Calculated properties

clean Co(0001) surface, surface Co atom (bonded to 9 Co, and to Al of the adsorbate; level with the adsorbate-free surface's top heavy atom; one of 3 alike) beside reacted AlMeCl2 (split into CH3Al (on Co) and 2 × Cl (on Co)), surface coverage 1.19 nm⁻² | PBEsol ΔSCF on r2SCAN+rVV10 geometries (remark: its lab check passed, but had no case like this; its calibration, in a metal, may not carry over; other products may be lower; about the mean of a spin-split line) | Co 2p3/2 core-level binding energy (CLBE, Fermi-level reference, aligned to one measured peak) 778.22 eV